GeSe2 [I-42d], at 2 GPa | PBEsol+D3(BJ)-ATM (remark: doubtful: it relaxed to a cell whose proportions differ from the given one's by over 8%) | hole mass (harmonic mean over directions): 0.259 m_e
ZrTaNbWS8 [Cm] | rev-vdW-DF2 | volume: 19.7 Å³/atom